## Bi$_{2}$Ge$_{3}$O$_{9}$ [P6$_{3}$/m], scandium atom occupying a bismuth lattice site, site fraction 1/4
GGA-PBEsol results
ΔE$_{sub}$: -4.7 eV

## MgNi$_{2}$Zr, (110) slab, ~9 Å thick, outermost Mg replaced by In
TASK results
DOS within ~0.2 eV of E$_{F}$: 0.546 states/eV per atom

## Mo$_{6}$Ta$_{5}$Zr [C2/m], neutral molybdenum vacancy (14-fold site), supercell size: 24 atoms
GGA-PBEsol results
remark: doubtful: it relaxed to a cell whose proportions differ from the given one's by over 8%
DOS within ~0.4 eV of E$_{F}$: 0.937 states/eV per atom

## LiO$_{6}$ScSi$_{2}$ pyroxene(001) [C2/c], 5.0 Å thick film
MS-PBEl results
VBM depth below vacuum: 6.1 eV

## Ge$_{11}$Sn [Pm], neutral germanium vacancy (site 2 of 11), Sn-rich case, periodic cell with 24 atoms
PET-OMAD-S (machine-learned potential) results
remark: doubtful: a label or description may not fit the structure that was computed
energy of formation: 1.4 eV

## InO$_{3}$Si(11-20) [P-31m], 4.8 Å thick film
HISS results
theoretical lowest direct bandgap: 4.510 eV

## BaMgSi(010) [Pnma], 11.9 Å thick film
r²SCAN results
surface energy γ: 0.8 J m-2

## AlAu$_{3}$In(010) [P2$_{1}$/m], 8.5 Å thick film
GGA-PBEsol results
surface energy γ: 0.9 J m-2

## S$_{2}$Sc$_{3}$Te$_{2}$ [C2/m]
r2SCAN+SOC results
DOS within ~0.2 eV of E$_{F}$: 0.307 states/eV per atom

## Sn4As3S [Cmmm]
optPBE-vdW results
DOS within ~0.4 eV of E$_{F}$: 0.433 states/eV per atom

## Al$_{8}$CoCu$_{2}$(001) [C2/m], 5.0 Å thick film
HSEsol results
vacuum work function: 4.1 eV

## Lu$_{2}$NbO$_{8}$Ta [P2], neutral oxygen vacancy (site 4 of 4), supercell size: 24 atoms
BEEF-vdW results
theoretical max. energy gap near E$_{F}$: 2.726 eV
theoretical occupied-unoccupied gap: 0.737 eV

## GeMgPdPt [F-43m]
MS-B86bl results
remark: doubtful: it includes the strain energy of another functional's geometry
formation energy per atom: -0.6 eV per atom

## Rh$_{3}$V [Pm-3m], hafnium atom occupying a vanadium lattice site, site fraction 1/8
LDA results
DOS within ~0.4 eV of E$_{F}$: 0.714 states/eV per atom

## AlAu$_{2}$Zr(110) [Fm-3m], 4.6 Å thick film
r²SCAN results
surface energy γ: 1.3 J m-2

## FeMg$_{2}$O$_{6}$Ta [R3], neutral tantalum vacancy, 40-site supercell, all Δμ = 0 relative to the elemental phases
HSE06 results
remark: not the ground state; doubtful: it includes the strain energy of another functional's geometry
energy of formation: 17.6 eV

## CrFe$_{2}$Mo$_{3}$ [Amm2]
GGA-PBEsol results
mean atomic volume: 13 Å³/atom

## YGe3 [Cmcm], (100) surface, 10.0 Å film
vdW-DF3-opt1 results
DOS within ~0.2 eV of E$_{F}$: 0.639 states/eV per atom

## GdCo2B2 [I4/mmm], (100) surface, 8.8 Å film
mBEEF results
remark: doubtful
vacuum work function: 4.3 eV

## Bi$_{2}$CaSc(11-20) [R-3m], 12.7 Å thick film
r²SCAN results
DOS within ~0.2 eV of E$_{F}$: 0.468 states/eV per atom

## USbTe [P4/nmm], (100) surface, 10.6 Å film
GGA-PBEsol results
surface energy γ: 1.0 J m-2

## Nb$_{2}$Ta$_{2}$Ti(110) [C2/m], 4.3 Å thick film
PET-OMAD-S (machine-learned potential) results
surface energy γ: 2.4 J m-2

## NiSe$_{6}$Ta$_{2}$ [C2/m], isolated sheet, thickness 1 layer
r2SCAN+rVV10 results
DOS within ~0.2 eV of E$_{F}$: 0.168 states/eV per atom

## Ag$_{2}$Al$_{2}$Co [R3m]
EAM (force field) results
Hill shear modulus: 39.54 GPa
E$_{Hill}$: 106.9 GPa
elastic tensor component C$_{11}$: 197.4 GPa
elastic tensor component C$_{12}$: 100.7 GPa
elastic tensor component C$_{13}$: 82.96 GPa
elastic tensor component C$_{33}$: 164.1 GPa

## OSeU(100) [P4/nmm], 5.7 Å thick film
MS0 results
remark: doubtful: it includes the strain energy of another functional's geometry
surface energy γ: 0.7 J m-2

## Cu$_{4}$Ga$_{3}$O$_{8}$Y [C2/m]
GGA-PBEsol results
mean atomic volume: 12 Å³/atom

## PtCoO2 [R-3m], Ta substituting for Pt, 1 in 7
AM05+U results
DOS within ~0.4 eV of E$_{F}$: 0.421 states/eV per atom

## Au$_{6}$NiPd(100) [I4/mmm], 4.0 Å thick film
HSE06 results
theoretical VBM–CBM gap: 0.0 eV

## TiRuIrAl [F-43m], (110) surface, 8.5 Å film
LDA results
remark: doubtful
vacuum work function: 4.8 eV

## Ge$_{4}$NiPt$_{2}$(11-20) [R-3m], 9.8 Å thick film
SOGGA results
remark: doubtful: the cells may differ in a second way, such as a distortion that only some of them made, so their differences needn't come from the stated change
vacuum work function: 4.8 eV

## AlGaSe$_{3}$, neutral gallium vacancy in a sheet, supercell size: 30 atoms
r²SCAN results
remark: doubtful
VBM depth below vacuum: 5.7 eV

## G-phase Al$_{12}$Mn, tungsten atom occupying a manganese lattice site, site fraction 1/4
r2SCAN-L results
remark: doubtful: it includes the strain energy of another functional's geometry
ΔE$_{sub}$: 0.3 eV